First-principles data

With r2SCAN+rVV10, we obtain for C7H12Cl3CuNO in P-1 a magnetization M of 0.0 μB per atom. Calculations on ScZr2AgN in P4/mmm with DFT (r2SCAN) yield a per-atom electron population of the occupied Sc(3d) states of 1.8, a DOS-weighted average of E − EF over occupied Sc 3d states of -1.88 eV, a per-atom electron population of the occupied Zr(4d) states of 2.9, a DOS-weighted average of E − EF over occupied Zr 4d states of -1.99 eV, a per-atom electron population of the occupied Ag(4d) states of 9.7 and a DOS-weighted average of E − EF over occupied Ag 4d states of -4.85 eV. Calculations on ω-Zr in P6/mmm with DFT (r2SCAN) yield an average partial charge on zirconium by Bader partitioning of 0.00 e. With r2SCAN+rVV10 shifted to the HSE06 gap, we obtain for C14H19N in P-1 a long-wavelength index of refraction of 1.71, a high-frequency dielectric constant of 2.94, an index of refraction at 589 nm of 1.74, a zero-frequency electronic birefringence Δn(0) of 0.179, a birefringence Δn at 589 nm of 0.198 and an Abbe's number of 38. Calculations on orthorhombic MgSiN2 in Pna21 with r2SCAN shifted to the HSE06 gap yield a long-wavelength index of refraction of 1.97, a high-frequency dielectric constant of 3.87, an index of refraction at 589 nm of 2.00, a zero-frequency electronic birefringence Δn(0) of 0.019, a birefringence Δn at 589 nm of 0.021 and an Abbe's number of 45. With r2SCAN+rVV10, we obtain for FrAgPuS3 in Cmcm a site-projected magnetic moment of Ag of -0.05 μB and a site-projected magnetic moment of Pu of 4.12 μB. Calculations on Mg3ZnBi in P21/m with DFT (r2SCAN) (remark: metallic, and in good metals electrons carry most of the heat) yield a bulk/shear modulus ratio of 2.53, a longitudinal wave velocity of 3.58 km s⁻¹, a shear sound velocity of 1.82 km s⁻¹, an average speed of sound of 2.04 km s⁻¹, a Debye temperature of 214 K and a minimum lattice contribution to the thermal conductivity of 0.50 W/m-K. With DFT (r2SCAN), we obtain for ThCo5 in P6/mmm a small-sphere absorption in water over the 400–700 nm range of 13 μm²/μm³ and a small-sphere absorption in water over the 700–1350 nm range of 3.9 μm²/μm³. With DFT (r2SCAN), we obtain for MoNiPd4 in P2/m a CIELAB lightness L* of 87, a colour parameter a* of 0.00, a b* value of 2 and a CIELAB chroma C* of 2. Calculations on ScInS2 in P63/mmc with DFT (r2SCAN) yield a calculated direct gap Eg^dir of 1.61 eV. With DFT (r2SCAN), we obtain for TaV3Ga2C2 in P3m1 an average atomic basin volume of tantalum from Bader analysis of 13.4 Å³, an average atomic basin volume of vanadium from Bader analysis of 9.5 Å³, an average atomic basin volume of gallium from Bader analysis of 18.1 Å³ and an average atomic basin volume of carbon from Bader analysis of 10.7 Å³. Calculations on Ti2Nb in P21/m with DFT (r2SCAN) yield a per-atom electron population of the occupied Ti(3d) states of 2.9, a DOS-weighted average of E − EF over occupied Ti 3d states of -1.26 eV, a per-atom electron population of the occupied Nb(4d) states of 4.5 and a DOS-weighted average of E − EF over occupied Nb 4d states of -1.65 eV. Calculations on CsAg2NbCl8 in P-1 with DFT (r2SCAN) yield a r2SCAN band gap without spin-orbit coupling of 0.39 eV. Calculations on ScZr2Rh9 in P4/mmm with DFT (r2SCAN) yield an unscreened free-carrier plasma energy ħω_p of 5.70 eV, a lowest unscreened intraband plasma energy over electric-field directions of 5.52 eV, a lowest volume plasmon energy Ep of 9.92 eV, a −Re(ε)/Im(ε) at a wavelength of 633 nm of 0.65, an αs (opaque sample) of 34 % and a T_lum (film thickness 10 nm) of 25 %. Calculations on Hf2MnCo in Fm-3m with DFT (r2SCAN) yield a C11 of 309 GPa, a C12 of 90.0 GPa and a C44 of 73.9 GPa. Calculations on Rb2TiBr2Cl4 in I4/mmm with hybrid DFT (HSE06) yield a calculated direct gap Eg^dir of 2.98 eV, a calculated Eg (with SOC) of 2.83 eV and a calculated min. direct gap (incl. SOC) of 2.86 eV. Calculations on NaAg2Bi3S6 in C2/m with DFT (r2SCAN) yield an energy spacing of the two uppermost valence bands of 0.03 eV. With hybrid DFT (HSE06), we obtain for Na4ThW4O16 in I41/a a calculated Eg of 6.2 eV. Calculations on Sc4PdPt2 in R-3m with DFT (r2SCAN) yield a Sc-3d N(EF) per eV per Sc atom of 0.53, a Pd-4d N(EF) per eV per Pd atom of 0.23 and a Pt-5d N(EF) per eV per Pt atom of 0.099. With DFT (r2SCAN), we obtain for RhPt7 in Fm-3m a ΔEf of 0.0 eV atom⁻¹. Calculations on C41H35FeNP2 in P1 with r2SCAN+rVV10 yield a per-atom electron population of the occupied N(2p) states of 3.6, a mean energy of the filled nitrogen 2p states measured from the valence band edge of -3.93 eV, a per-atom electron population of the occupied H(1s) states of 0.7, a mean energy of the filled hydrogen 1s states measured from the valence band edge of -6.87 eV, a per-atom electron population of the occupied Fe(3d) states of 6.9 and a mean energy of the filled iron 3d states measured from the valence band edge of -1.32 eV. Calculations on the Mössbauer signal from 121Sb nuclei in Mg2VSbO6 in R3 with DFT (r2SCAN) yield a Sb Mössbauer shift δ (w.r.t. InSb) of 7.64 mm/s, a Sb quadrupole coupling constant of -0.12 mm/s, an electric field gradient Vzz at Sb of 0.28 ×10²¹ V/m² and an EFG asymmetry parameter η at the Sb site of 0.08. With r2SCAN+rVV10, we obtain for Rb2IrBr5Cl in I4mm a site-projected magnetic moment of Ir of 0.50 μB and a site-projected magnetic moment of Cl of 0.04 μB. Calculations on Li2CoCrS4 in C2/m with hybrid DFT (HSE06) yield a calculated Eg of 1.9 eV. Calculations on La2ScPt7P3 in I-4m2 with DFT (r2SCAN) yield an average partial charge on lanthanum by Bader partitioning of 1.70 e, an average partial charge on scandium by Bader partitioning of 1.75 e, an average partial charge on platinum by Bader partitioning of -0.64 e and an average partial charge on phosphorus by Bader partitioning of -0.23 e. Calculations on TaAlB4 in Immm with DFT (r2SCAN) yield a ΔEf of -0.4 eV atom⁻¹. With r2SCAN+rVV10, we obtain for Y2BiSb in I41/amd a R at λ = 450 nm of 40 %, a R at λ = 550 nm of 40 %, a R at λ = 633 nm of 40 % and a R at λ = 650 nm of 40 %. Calculations on Fe14ZnGa in Cmmm with DFT (r2SCAN) yield a Fe-3d N(EF) per eV per Fe atom of 0.46, a Zn-3d N(EF) per eV per Zn atom of 0.013, a Ga-4s N(EF) per eV per Ga atom of 0.049 and a Ga-4p N(EF) per eV per Ga atom of 0.25. Calculations on Sr2Au3Al4Si in P-4m2 with DFT (r2SCAN) yield a small-sphere absorption in water over the 400–700 nm range of 21 μm²/μm³ and a small-sphere absorption in water over the 700–1350 nm range of 5.0 μm²/μm³. Calculations on CaPt3O4 in Pm-3n with DFT (r2SCAN) yield a closest Pt–O contact distance of 2.05 Å and a closest Ca–O contact distance of 2.51 Å. Calculations on Na2SrPuSe4 in P2/m with r2SCAN+rVV10 shifted to the HSE06 gap yield a calculated absorption onset relative to the band gap of 0.25 eV, a direct absorption edge (α = 10 μm⁻¹) of 1.76 eV, an absorption coefficient at 589 nm from direct transitions of 15 per μm and a photovoltaic efficiency limit of a 0.5 μm film from direct optical transitions of 25.4 %. With DFT (r2SCAN), we obtain for YPd2Sn in P21/m a C44 of 51.9 GPa, a C55 of 22.9 GPa, a C66 of 26.6 GPa, a C15 of 27.2 GPa, a C25 of 1.4 GPa and a C35 of 19.4 GPa.